{"compound": "Hg7MgS4Se4", "space_group": "P3m1, trigonal", "method": "PET-OMat-S (machine-learned potential)", "lowest optical phonon at the zone centre (negative if imaginary) [cm⁻¹]": 14.50}
{"compound": "C5NbSi2Ti2", "space_group": "P3m1, trigonal", "method": "MACE-MPA-0 (machine-learned potential)", "lowest optical phonon at the zone centre (negative if imaginary) [cm⁻¹]": 68.45}
{"compound": "Cs2F4O2Pu", "space_group": "C2/m, monoclinic", "method": "SevenNet-0 (machine-learned potential)", "lowest optical phonon at the zone centre (negative if imaginary) [cm⁻¹]": 39.90}
{"compound": "scandium aluminate (ScAlO3)", "space_group": "R-3, rhombohedral", "method": "PBEsol", "lowest optical phonon at the zone centre (negative if imaginary) [cm⁻¹]": 206.0, "mean electronic relative permittivity": 4.290, "long-wavelength refractive index (mean over directions)": 2.071, "birefringence (extraordinary less ordinary index)": -0.149}
{"compound": "GaLu2Ni", "space_group": "P4/mmm, tetragonal", "method": "MACE-MPA-0 (machine-learned potential)", "lowest optical phonon at the zone centre (negative if imaginary) [cm⁻¹]": 58.68}
{"compound": "As3HfSc2", "space_group": "I4/mmm, tetragonal", "method": "PET-OMat-S (machine-learned potential)", "lowest optical phonon at the zone centre (negative if imaginary) [cm⁻¹]": 74.43}
{"compound": "CeMnOTe2", "space_group": "C2/m, monoclinic", "method": "PET-OMat-S (machine-learned potential)", "lowest optical phonon at the zone centre (negative if imaginary) [cm⁻¹]": 53.21}
{"compound": "AsBMgO5", "space_group": "P3_121, trigonal", "method": "MACE-MPA-0 (machine-learned potential)", "lowest optical phonon at the zone centre (negative if imaginary) [cm⁻¹]": -124.2}
{"compound": "Pb2SSe5Zn4", "space_group": "Cm, monoclinic", "method": "PET-MAD-S 1.6 (machine-learned potential)", "lowest optical phonon at the zone centre (negative if imaginary) [cm⁻¹]": 35.00}
{"compound": "Ga4Al3As3Sb4", "space_group": "R3m", "method": "MACE-MPA-0 (machine-learned potential)", "lowest optical phonon at the zone centre (negative if imaginary) [cm⁻¹]": 27.36}
{"compound": "Ba2Pd3O5", "space_group": "Cmmm", "method": "PET-OMat-S (machine-learned potential)", "lowest optical phonon at the zone centre (negative if imaginary) [cm⁻¹]": -138.9}
{"compound": "AgGdOTe", "space_group": "P4/nmm, tetragonal", "method": "PBEsol", "lowest optical phonon at the zone centre (negative if imaginary) [cm⁻¹]": 44.25}
{"compound": "As2GaIn5Sb4", "space_group": "Pm, monoclinic", "method": "PET-OMAD-S (machine-learned potential)", "lowest optical phonon at the zone centre (negative if imaginary) [cm⁻¹]": 15.13}
{"compound": "MnV5Cr2", "space_group": "I4/mmm", "method": "PBEsol", "lowest optical phonon at the zone centre (negative if imaginary) [cm⁻¹]": 204.3}
{"compound": "Pb2S3SeZn2", "space_group": "R3m, rhombohedral", "method": "MACE-MPA-0+D3(BJ) (machine-learned potential)", "lowest optical phonon at the zone centre (negative if imaginary) [cm⁻¹]": 39.18}
{"compound": "CoCuNi", "space_group": "P4/nmm, tetragonal", "method": "MACE-MPA-0 (machine-learned potential)", "lowest optical phonon at the zone centre (negative if imaginary) [cm⁻¹]": 101.5}
{"compound": "AgIn2NiPd2", "space_group": "P3m1, trigonal", "method": "PET-OMat-S (machine-learned potential)", "lowest optical phonon at the zone centre (negative if imaginary) [cm⁻¹]": 67.72}
{"compound": "ScCrC2", "space_group": "P4/nmm", "method": "PET-OMat-S (machine-learned potential)", "lowest optical phonon at the zone centre (negative if imaginary) [cm⁻¹]": 108.4}
{"compound": "TiInCl6", "space_group": "R-3", "method": "LDA", "lowest optical phonon at the zone centre (negative if imaginary) [cm⁻¹]": 83.44}
{"compound": "Ga2InN5Y2", "space_group": "I4mm, tetragonal", "method": "PET-OMAD-S (machine-learned potential)", "lowest optical phonon at the zone centre (negative if imaginary) [cm⁻¹]": -283.6}
{"compound": "LaNiRuSn2", "space_group": "P4/nmm, tetragonal", "method": "PET-OMat-S (machine-learned potential)", "lowest optical phonon at the zone centre (negative if imaginary) [cm⁻¹]": 48.16}
{"compound": "B5P3As2", "space_group": "C2", "method": "PET-MAD-S 1.6 (machine-learned potential)", "lowest optical phonon at the zone centre (negative if imaginary) [cm⁻¹]": 223.3}
{"compound": "AuCu2Ni3Sn2", "space_group": "Amm2, orthorhombic", "method": "SevenNet-l3i5 (machine-learned potential)", "lowest optical phonon at the zone centre (negative if imaginary) [cm⁻¹]": 62.06}
{"compound": "S2Se2SnV", "space_group": "P-3m1, trigonal", "method": "r2SCAN+rVV10", "lowest optical phonon at the zone centre (negative if imaginary) [cm⁻¹]": 26.77}